{"compound": "Sr6Se5", "space_group": "C2/m", "method": "hybrid DFT (HSE06)", "calculated lowest direct bandgap [eV]": 0.78, "calculated band gap with SOC [eV]": 0.71}
{"compound": "hexagonal BaH9Re", "space_group": "No. 194", "method": "GW (G₀W₀@r2SCAN)", "calculated lowest direct bandgap [eV]": 6.15, "Z(VBM)": 0.80, "spectral weight of the quasiparticle peak at the CBM": 0.82, "calculated band gap with SOC [eV]": 5.89, "calculated spin-orbit-corrected direct band-gap energy [eV]": 5.89}
{"compound": "triclinic CoO7Rb4Si2", "space_group": "No. 2", "method": "hybrid DFT (HSE06)", "calculated lowest direct bandgap [eV]": 3.89}
{"compound": "trigonal Al2CaGe2O8", "space_group": "No. 147", "method": "hybrid DFT (HSE06)", "calculated lowest direct bandgap [eV]": 5.78, "calculated band gap with SOC [eV]": 5.67}
{"compound": "Li2NpO4", "space_group": "Imma", "method": "hybrid DFT (HSE06)", "calculated lowest direct bandgap [eV]": 3.46}
{"compound": "monoclinic Ge4Lu6O17", "space_group": "No. 13", "method": "hybrid DFT (HSE06)", "calculated lowest direct bandgap [eV]": 5.38, "calculated band gap with SOC [eV]": 5.36, "calculated spin-orbit-corrected direct band-gap energy [eV]": 5.36}
{"compound": "orthorhombic F6FrGaZn", "space_group": "No. 74", "method": "hybrid DFT (HSE06)", "calculated lowest direct bandgap [eV]": 6.36, "calculated band gap with SOC [eV]": 6.36, "calculated spin-orbit-corrected direct band-gap energy [eV]": 6.36}
{"compound": "orthorhombic P4Sr5", "space_group": "No. 64", "method": "r2SCAN+rVV10", "calculated lowest direct bandgap [eV]": 1.38}
{"compound": "monoclinic Ga2O8Si2Sr", "space_group": "No. 15", "method": "hybrid DFT (HSE06)", "calculated lowest direct bandgap [eV]": 5.90, "calculated band gap with SOC [eV]": 5.86}
{"compound": "Cs6CdCl8", "space_group": "Fm-3m", "method": "hybrid DFT (HSE06)", "calculated lowest direct bandgap [eV]": 5.27, "calculated band gap with SOC [eV]": 5.20}
{"compound": "La3AuSnSe7", "space_group": "P63", "method": "r2SCAN+rVV10", "calculated lowest direct bandgap [eV]": 1.67, "calculated band gap with SOC [eV]": 1.60}
{"compound": "Ca2La2CuTi3O12", "space_group": "P4/mmm", "method": "hybrid DFT (HSE06)", "calculated lowest direct bandgap [eV]": 2.94}
{"compound": "orthorhombic Au2S3Si", "space_group": "No. 36", "method": "hybrid DFT (HSE06)", "calculated lowest direct bandgap [eV]": 2.32, "calculated band gap with SOC [eV]": 1.76, "calculated spin-orbit-corrected direct band-gap energy [eV]": 2.19}
{"compound": "tetragonal AlO7SbSr3", "space_group": "No. 107", "method": "DFT (r2SCAN)", "calculated lowest direct bandgap [eV]": 2.50, "calculated band gap with SOC [eV]": 1.91}
{"compound": "triclinic C28H22CuN4O6", "space_group": "No. 2", "method": "r2SCAN+rVV10", "calculated lowest direct bandgap [eV]": 1.53}
{"compound": "trigonal CaCdCl6Mg", "space_group": "No. 163", "method": "hybrid DFT (HSE06)", "calculated lowest direct bandgap [eV]": 5.82, "calculated band gap with SOC [eV]": 5.81}